V9Te7Se [P1, No. 1] by DFT (PBEsol) → formation enthalpy -0.38 eV per atom
LaPtInGa2 [P4/nmm, No. 129] by DFT (PBEsol) → formation enthalpy -0.79 eV per atom
Ir3Rh5Co8 [P3m1, No. 156] by DFT (r2SCAN) → formation enthalpy 0.05 eV per atom
V3SbRh12 [Im-3m] by DFT (r2SCAN) → formation enthalpy -0.38 eV per atom
Ca2Pd2Cu [Fdd2] by hybrid DFT (HSE06) (remark: doubtful: it includes the strain energy of another functional's geometry) → formation enthalpy -0.63 eV per atom
Zr2TiAl3 [P6_3/mmc, No. 194] by DFT (r2SCAN) → formation enthalpy -0.48 eV per atom
HfZr3S8 [P2/m, No. 10] by HSE06+D3(BJ) (remark: doubtful: it includes the strain energy of another functional's geometry) → formation enthalpy -1.86 eV per atom
SrAuP [I4_1md, No. 109] by DFT (PBEsol) → formation enthalpy -0.91 eV per atom
RhSn4 [P4/nbm, No. 125] by r²SCAN+SOC (remark: doubtful: it includes the strain energy of another functional's geometry) → formation enthalpy -0.19 eV per atom
two-layer pseudowollastonite (monocalcium silicate) [C2/c, No. 15] by TM (remark: doubtful: it includes the strain energy of another functional's geometry) → formation enthalpy -3.10 eV per atom [observed: formation enthalpy -377.4 kcal/mol (α (pseudowollastonite), 298 K)]
Pt4CoNi3Ga4 [P-1, No. 2] by PET-OMat-S (machine-learned potential) → formation enthalpy -0.42 eV per atom
Y4AgAl3 [P4/mmm, No. 123] by DFT-LDA (remark: doubtful: it includes the strain energy of another functional's geometry) → formation enthalpy -0.41 eV per atom